Simulation summary

According to GGA-PBEsol, AuPd2Ca4 [R-3m] (remark: without LO-TO splitting) has a top optical phonon of 213 cm⁻¹.
At the LAK level, Ge2Si5 (001) [C2/m] (17.6 Å slab, dangling bonds saturated with H) shows an ionization potential of 4.66 eV.
At the HSE06 hybrid DFT level, CoRuY2 (110) [Fm-3m] (11.8 Å thick layer) (remark: doubtful) shows a work function of 3.29 eV.
At the r2SCAN meta-GGA level, Al incorporated on the Ga sublattice (12-fold site) in Ga6Ag [P4/mmm] (1 out of 24) shows a substitution energy of -0.14 eV.